Calculated properties

MgZn2O3 (#44), +5.4% shear strain between [001] and [100] by DFT (PBEsol) → E(ε) − E(0) 7.021 meV per atom, σ_shear 3.537 GPa
AlHf2VO8 (I-4), +2.4% biaxial strain in the (001) plane by DFT (PBE) → E(ε) − E(0) 15.89 meV per atom, average in-plane stress (tensile positive) 9.735 GPa
ordered Cs0.5Rb0.5SrCl3 (#38), +0.5% biaxial strain in the (001) plane by DFT (PBE) → E(ε) − E(0) -0.002 meV per atom, average in-plane stress (tensile positive) 0.135 GPa
ordered Hf0.5Zr0.5O2 (#115), -1.6% uniaxial strain along [110] by DFT (PBE) → E(ε) − E(0) 3.917 meV per atom, uniaxial normal stress (compression negative) -6.598 GPa
Mo3InTe3 (P63/m), -1% uniaxial strain along [11-20] by PET-OMAD-S (machine-learned potential) → E(ε) − E(0) 0.193 meV per atom, uniaxial normal stress (compression negative) -0.303 GPa
SrTiO3 (#38), +1.6% uniaxial strain along [100] by DFT (r2SCAN) → E(ε) − E(0) 2.589 meV per atom, uniaxial normal stress (compression negative) 4.279 GPa
Mn2Fe3Ni7 (#69), -1% biaxial strain in the (001) plane by MEAM (force field) → E(ε) − E(0) 2.405 meV per atom, average in-plane stress (tensile positive) -3.375 GPa
Zr2Mo2C3Si (#186), -3% uniaxial strain along [0001] by PET-MAD-S 1.6 (machine-learned potential) → E(ε) − E(0) 7.249 meV per atom, uniaxial normal stress (compression negative) -6.110 GPa
WC-type MoC, +0.5% uniaxial strain along [0001] by MACE-MPA-0 (machine-learned potential) → E(ε) − E(0) 0.468 meV per atom, uniaxial normal stress (compression negative) 2.911 GPa
GeSi2O6 (#5), +2% uniaxial strain along [001], other dimensions held by PET-OMat-S (machine-learned potential) → E(ε) − E(0) 1.640 meV per atom, uniaxial normal stress (compression negative) 1.893 GPa
Cu3In2AlO6 (#164), +1% biaxial strain in the (10-10) plane by DFT (PBEsol) → E(ε) − E(0) 2.152 meV per atom, average in-plane stress (tensile positive) 2.942 GPa
paratellurite (TeO2), +1.6% biaxial strain in the (001) plane by DFT (PBE) → E(ε) − E(0) 1.097 meV per atom, average in-plane stress (tensile positive) 0.949 GPa